Computed values

When the reaction Co* + 2 Cl* + THF(g) → CoCl2(THF)(g) at the added Co atom (originally bonded to 4 Cl) on CoCl₂(10-14) with an extra CoCl₂ formula unit (A = 1.49 nm² per surface cell) is calculated with HSE06-D3(BJ)//r2SCAN+rVV10 (remark: not checked against measurements), the overall reaction energy per atom removed is 0.43 eV.

When the etch reaction ScF3(s) + 2 CH3SH(g) → ScF(SCH3)2(g) + 2 HF(g) of bulk ScF3 in Pm-3m is calculated with RPBE//r2SCAN+rVV10 (remark: only r2SCAN+rVV10 has a lab check's verdict), the overall reaction energy per atom removed is 4.39 eV.

We ran rev-vdW-DF2//r2SCAN+rVV10 on the etch reaction Co(s) + Hhfac(g) → Co(hfac)(g) + 0.5 H2(g) of Co(s) in P63/mmc (remark: only r2SCAN+rVV10 has a lab check's verdict) and found that its overall reaction energy per atom removed is 2.86 eV.

When the reaction Ni* + 2 HCl(g) + TMEDA(g) → NiCl2(TMEDA)(g) + H2(g) (TMEDA = tetramethylethylenediamine) at the added Ni atom (originally bonded to 3 Ni) on Ni(111) with a single adatom (A = 1.30 nm² per surface cell) is calculated with r2SCAN+rVV10 (remark: not checked against measurements), the overall reaction energy per atom removed is -2.71 eV.

We ran rev-vdW-DF2//r2SCAN+rVV10 on the reaction Ag* + Cl* + THF(g) → Ag vacancy + AgCl(THF)(g) at a top Ag atom (originally bonded to 4 Cl) on (100)-oriented AgCl surface (A = 1.81 nm² per surface cell) (remark: not checked against measurements; the whole slab distorted, so it may not be the real surface) and found that its overall reaction energy per atom removed is 1.39 eV.

We ran ωB97M-V//r2SCAN+rVV10 on the etch reaction SnF4(s) + 2 CH3SH(g) → SnF2(SCH3)2(g) + 2 HF(g) of bulk solid phase of SnF₄ in I4/mmm (remark: only r2SCAN+rVV10 has a lab check's verdict) and found that its overall reaction energy per atom removed is 1.41 eV.

We ran r2SCAN+rVV10 on the reaction La* + 3 Cl* + HCOOH(g) → La vacancy + LaCl2(HCOO)(g) + HCl(g) at a top La atom (originally bonded to 8 Cl) on (10-10)-oriented LaCl₃ surface (A = 1.96 nm² per surface cell) (remark: this method missed its lab check on which materials etch) and found that its overall reaction energy per atom removed is 4.70 eV.

When the reaction Li* + F* + Hdmae(g) → Li vacancy + Li(dmae)(g) + HF(g) (dmae = 2-dimethylaminoethoxide) at a top Li atom (originally bonded to 5 F) on LiF(100) (1.18 nm² cell) is calculated with ωB97M-V//r2SCAN+rVV10 (remark: r2SCAN+rVV10 missed its lab check on which materials etch), the overall reaction energy per atom removed is 4.43 eV.

When the etch reaction LaF3(s) + 2 PEt3(g) → LaF3(PEt3)2(g) of bulk LaF3 in P-3c1 is calculated with r2SCAN+rVV10, the overall reaction energy per atom removed is 2.81 eV.

We ran rev-vdW-DF2//r2SCAN+rVV10 on the etch reaction InF3(s) + en(g) → InF3(en)(g) (en = ethylenediamine) of bulk solid phase of InF₃ in R-3c (remark: only r2SCAN+rVV10 has a lab check's verdict) and found that its overall reaction energy per atom removed is 0.91 eV.

We ran RPBE//r2SCAN+rVV10 on the etch reaction CaF2(s) + 2 CO(g) → CaF2(CO)2(g) of bulk solid phase of CaF₂ in Fm-3m (remark: only r2SCAN+rVV10 has a lab check's verdict) and found that its overall reaction energy per atom removed is 2.71 eV.

When the reaction Al* + 3 F* + 2 Al(CH3)3(g) → Al vacancy + 3 AlF(CH3)2(g) at a top Al atom (originally bonded to 6 F) on 6-coordinate surface site on α-AlF₃(01-12) (A = 1.92 nm² per surface cell) is calculated with ωB97M-V//r2SCAN+rVV10 (remark: r2SCAN+rVV10 missed its lab check on which materials etch), the overall reaction energy per atom removed is 4.96 eV.

We ran rev-vdW-DF2//r2SCAN+rVV10 on the etch reaction CoO(s) + 2 CH3COOH(g) → Co(CH3COO)2(g) + H2O(g) of bulk CoO in Fm-3m (remark: only r2SCAN+rVV10 has a lab check's verdict; another spin state is close in energy) and found that its overall reaction energy per atom removed is 0.87 eV.

When the etch reaction MgCl2(s) + CNCH3(g) → MgCl2(CNCH3)(g) of bulk solid phase of MgCl₂ in R-3m is calculated with HSE06-D3(BJ)//r2SCAN+rVV10 (remark: only r2SCAN+rVV10 has a lab check's verdict), the overall reaction energy per atom removed is 1.70 eV.

We ran RPBE//r2SCAN+rVV10 on the reaction Ga* + 3 F* + 3 H(Me2amd)(g) → Ga vacancy + Ga(Me2amd)3(g) + 3 HF(g) (Me2amd = N,N'-dimethylacetamidinate) at a top Ga atom (originally bonded to 5 F) on amorphous-phase GaF₃ (A = 1.39 nm² per surface cell) (remark: r2SCAN+rVV10 missed its lab check on which materials etch; one site of one small amorphous model) and found that its overall reaction energy per atom removed is 2.51 eV.

When the etch reaction CaO(s) + 2 HCl(g) + 2 pyridine(g) → CaCl2(py)2(g) + H2O(g) (py = pyridine) of bulk CaO in Fm-3m is calculated with HSE06-D3(BJ)//r2SCAN+rVV10 (remark: only r2SCAN+rVV10 has a lab check's verdict), the overall reaction energy per atom removed is -1.37 eV.

We ran ωB97M-V//r2SCAN+rVV10 on the reaction Mn* + 2 Cl* + 2 PEt3(g) → Mn vacancy + MnCl2(PEt3)2(g) at a top Mn atom (originally bonded to 5 Cl) on (10-14)-oriented MnCl₂ surface (A = 1.58 nm² per surface cell) (remark: not checked against measurements) and found that its overall reaction energy per atom removed is 0.68 eV.

We ran rev-vdW-DF2//r2SCAN+rVV10 on the reaction Sn* + 4 F* + CH3SH(g) → Sn vacancy + SnF3(SCH3)(g) + HF(g) at a top Sn atom (originally bonded to 5 O and 1 F) on surface-fluorinated rutile-type SnO₂(110) with an areal F density of 9.3 nm⁻² (A = 1.29 nm² per surface cell) (remark: r2SCAN+rVV10 missed its lab check on which materials etch; sensitive to the slab's thickness) and found that its overall reaction energy per atom removed is 4.29 eV.

We ran HSE06-D3(BJ)//r2SCAN+rVV10 on the etch reaction FeF3(s) + 2 Hacac(g) → FeF(acac)2(g) + 2 HF(g) of bulk solid phase of FeF₃ in R-3c (remark: only r2SCAN+rVV10 has a lab check's verdict) and found that its overall reaction energy per atom removed is 1.42 eV.

We ran HSE06-D3(BJ)//r2SCAN+rVV10 on the etch reaction 1/2 Y2O3(s) + 3 HCl(g) + 2 pyridine(g) → YCl3(py)2(g) + 1.5 H2O(g) (py = pyridine) of bulk solid phase of Y₂O₃ in Ia-3 (remark: only r2SCAN+rVV10 has a lab check's verdict) and found that its overall reaction energy per atom removed is -1.63 eV.

We ran ωB97M-V//r2SCAN+rVV10 on the etch reaction MgF2(s) + 2 CH3CN(g) → MgF2(CH3CN)2(g) of bulk solid phase of MgF₂ in P42/mnm (remark: only r2SCAN+rVV10 has a lab check's verdict) and found that its overall reaction energy per atom removed is 2.46 eV.

We ran rev-vdW-DF2//r2SCAN+rVV10 on the etch reaction MgO(s) + 2 HCl(g) + N2H4(g) → MgCl2(N2H4)(g) + H2O(g) of bulk solid phase of MgO in Fm-3m (remark: only r2SCAN+rVV10 has a lab check's verdict) and found that its overall reaction energy per atom removed is 0.03 eV.

We ran rev-vdW-DF2//r2SCAN+rVV10 on the etch reaction HfF4(s) + DME(g) → HfF4(DME)(g) (DME = 1,2-dimethoxyethane) of bulk solid phase of HfF₄ in C2/c (remark: only r2SCAN+rVV10 has a lab check's verdict) and found that its overall reaction energy per atom removed is 0.75 eV.

When the reaction Zr* + 4 F* + H2O(g) → Zr vacancy + ZrF3(OH)(g) + HF(g) at a top Zr atom (originally bonded to 6 F) on β-ZrF₄ (100) facet (A = 1.54 nm² per surface cell) is calculated with ωB97M-V//r2SCAN+rVV10 (remark: r2SCAN+rVV10 missed its lab check on which materials etch), the overall reaction energy per atom removed is 3.97 eV.

When the reaction Hf* + 4 F* + 4 HCOOH(g) → Hf vacancy + Hf(HCOO)4(g) + 4 HF(g) at a top Hf atom (originally bonded to 6 F) on amorphous HfOF2 (1.39 nm² cell) is calculated with HSE06-D3(BJ)//r2SCAN+rVV10 (remark: r2SCAN+rVV10 missed its lab check on which materials etch; one site of one small amorphous model), the overall reaction energy per atom removed is 3.28 eV.

When the reaction Si* + 4 CH3COOH(g) → Si vacancy holding 4 H + Si(CH3COO)4(g) at a top Si atom (originally bonded to 4 O) on a-SiO₂ with free OH at 1.4 per nm² (A = 1.45 nm² per surface cell) is calculated with RPBE//r2SCAN+rVV10 (remark: r2SCAN+rVV10 missed its lab check on which materials etch; a state may be metastable; another Si also takes a fifth neighbour, which the equation doesn't show; one patch of a glass that a learned potential made; the site is in a strained three-membered ring; the surface is metastable, as it has a lower form), the overall reaction energy per atom removed is -0.39 eV.

When the reaction Hf* + 4 F* + 4 H2(g) → Hf vacancy + HfH4(g) + 4 HF(g) at a top Hf atom (originally bonded to 6 F) on (-111)-oriented HfF₄ surface (A = 1.78 nm² per surface cell) is calculated with HSE06-D3(BJ)//r2SCAN+rVV10 (remark: r2SCAN+rVV10 missed its lab check on which materials etch), the overall reaction energy per atom removed is 11.60 eV.

We ran RPBE//r2SCAN+rVV10 on the reaction Cu* + Br* + 2 NH3(g) → Cu vacancy + CuBr(NH3)2(g) at a top Cu atom (originally bonded to 3 Br) on (110)-oriented CuBr surface (A = 1.78 nm² per surface cell) (remark: not checked against measurements; the whole slab distorted, so it may not be the real surface) and found that its overall reaction energy per atom removed is -0.07 eV.

We ran ωB97M-V//r2SCAN+rVV10 on the reaction Cu* + Cl* + HI(g) → Cu vacancy + CuI(g) + HCl(g) at a top Cu atom (originally bonded to 3 Cl) on CuCl(110) (1.60 nm² cell) (remark: r2SCAN+rVV10 missed its lab check on which materials etch; the whole slab distorted, so it may not be the real surface) and found that its overall reaction energy per atom removed is 2.29 eV.

When the reaction Hf* + 4 F* + 2 Htfac(g) → Hf vacancy + HfF2(tfac)2(g) + 2 HF(g) (tfac = trifluoroacetylacetonate) at a top Hf atom (originally bonded to 6 F; already out on the surface, 6.3 Å from its lattice site) on fluorinated monoclinic HfO2(-111), with 18.3 F per nm² (in a rebuilt form of the surface, 1.31 nm² cell) is calculated with RPBE//r2SCAN+rVV10 (remark: r2SCAN+rVV10 missed its lab check on which materials etch; the surface has many rebuilt forms, and lower ones may exist; the surface is metastable, as it has a lower form), the overall reaction energy per atom removed is 1.22 eV.

We ran HSE06-D3(BJ)//r2SCAN+rVV10 on the reaction Sr* + 2 F* + 2 NH3(g) → Sr vacancy + Sr(NH2)2(g) + 2 HF(g) at a top Sr atom (originally bonded to 7 F) on (111)-oriented SrF₂ surface (A = 1.29 nm² per surface cell) (remark: r2SCAN+rVV10 missed its lab check on which materials etch) and found that its overall reaction energy per atom removed is 9.92 eV.

When the etch reaction FeCl2(s) + TMEDA(g) → FeCl2(TMEDA)(g) (TMEDA = tetramethylethylenediamine) of bulk solid phase of FeCl₂ in C2/m is calculated with HSE06-D3(BJ)//r2SCAN+rVV10 (remark: only r2SCAN+rVV10 has a lab check's verdict), the overall reaction energy per atom removed is 0.08 eV.